DFT results

With HSE06, we obtain for LuHfTaO₆ (C2/c, No. 15) a formation energy per atom of -3.41 eV/atom.